Q: What does r²SCAN give for the (001) orthorhombic Ti6MnRu5 surface [Immm, no. 71]?
A: The r²SCAN ΔE_ads(H) is -1.044 eV.

Q: What does r²SCAN give for the (100) surface of Ti3InO [Pm-3m] (slab: large)?
A: The r²SCAN ΔE_ads(H) is -0.888 eV.

Q: What does r²SCAN give for HfTa3Si2 [Fmm2] (remark: −0.91 eV on another face)?
A: The r²SCAN ΔE_ads(H) is -1.28 eV.

Task: estimate the r²SCAN result for the (110) CsCl-type VRu surface (slab: large).
Answer: r²SCAN ΔE_ads(H) -1.092 eV

Q: What does r²SCAN give for the (110) tetragonal Ti3Pd5 surface [P4/mmm, no. 123]?
A: The r²SCAN ΔE_ads(H) is -0.76 eV, the r²SCAN ΔE_ads(S) is -2.884 eV and the difference in adsorption energies (H minus S) at the r²SCAN level is 2.12 eV.

Q: What does r²SCAN give for alpha-pentatantalum trisilicide [I4/mcm, no. 140]?
A: The r²SCAN ΔE_ads(H) is -1.25 eV.

Q: What does r²SCAN give for the (01-12) L11 NiCu surface?
A: The r²SCAN ΔE_ads(H) is -0.66 eV, the r²SCAN ΔE_ads(S) is -1.957 eV and the difference in adsorption energies (H minus S) at the r²SCAN level is 1.30 eV.

Q: What does r²SCAN give for the (001) α-zirconium monosilicide surface [Pnma, no. 62] (slab: large)?
A: The r²SCAN ΔE_ads(H) is -0.27 eV.

Task: estimate the r²SCAN result for the (010) orthorhombic Ti2NbC3 surface [Pnma, no. 62].
Answer: r²SCAN ΔE_ads(H) -0.19 eV, r²SCAN adsorption energy of OH -0.085 eV and r²SCAN adsorption energy difference ΔE_H − ΔE_OH -0.11 eV

Q: What does r²SCAN give for the (110) tetragonal Fe13Co3 surface [P4/mmm, no. 123]?
A: The r²SCAN ΔE_ads(H) is -0.78 eV, the r²SCAN ΔE_ads(S) is -2.67 eV and the difference in adsorption energies (H minus S) at the r²SCAN level is 1.90 eV.

Task: estimate the r²SCAN result for the (001) tetragonal Mn2Fe5Al surface [I4/mmm, no. 139].
Answer: r²SCAN ΔE_ads(H) -0.976 eV

Q: What does r²SCAN give for the (211) CuAl2-type dimanganese boride surface?
A: The r²SCAN ΔE_ads(H) is -0.76 eV.

Q: What does r²SCAN give for the (110) surface of IrVO5 [C2/c]?
A: The r²SCAN ΔE_ads(H) is -2.03 eV.

Q: What does r²SCAN give for the (100) cubic perovskite BaNbO3 surface [Pm-3m, no. 221] (slab: large)?
A: The r²SCAN ΔE_ads(H) is -0.41 eV.

Task: estimate the r²SCAN result for the (021) orthorhombic ZrAu3 surface [Pmmn, no. 59].
Answer: r²SCAN ΔE_ads(H) -0.27 eV, r²SCAN ΔE_ads(Cl) -2.13 eV and difference in adsorption energies (H minus Cl) at the r²SCAN level 1.86 eV

Q: What does r²SCAN give for the (111) cubic Zr6PdZn surface [Pm-3, no. 200] (slab: large)?
A: The r²SCAN ΔE_ads(H) is -1.24 eV, the r²SCAN ΔE_ads(O) is -3.95 eV and the difference in adsorption energies (H minus O) at the r²SCAN level is 2.71 eV.